Computed values

DFT-r2SCAN predicts that C15 CaPd2 in #227 has a bulk modulus B_0 of 105 GPa.

DFT-r2SCAN gives Th3Pt3Sb4 in #220 a bulk modulus B_0 of 121 GPa.

DFT-r2SCAN predicts that Th2BiP in #166 has a bulk modulus B_0 of 92 GPa.

DFT-r2SCAN gives MgHgSi2As4 in #82 a bulk modulus B_0 of 67 GPa.

DFT-r2SCAN predicts that Ba2GdO4 in I4/mmm has a bulk modulus B_0 of 89 GPa.

r2SCAN+rVV10 predicts that ZnIn2S4 in #160 has a bulk modulus B_0 of 52 GPa.

r2SCAN+rVV10 gives Rb2Sr(SeO3)2 in #166 a bulk modulus B_0 of 41 GPa.

r2SCAN+rVV10 gives In3GaP4 in #215 a bulk modulus B_0 of 75 GPa.